Computed values

TiBaSeS2 (C222_1) by r²SCAN -> Bader partial charge averaged over Ba sites 1.56 e, Bader partial charge averaged over Ti sites 1.78 e, Bader partial charge averaged over Se sites -1.10 e, Bader partial charge averaged over S sites -1.12 e
InSe2O5F (C2221) by r²SCAN -> Bader partial charge averaged over In sites 2.13 e, Bader partial charge averaged over Se sites 2.14 e, Bader partial charge averaged over O sites -1.13 e, Bader partial charge averaged over F sites -0.77 e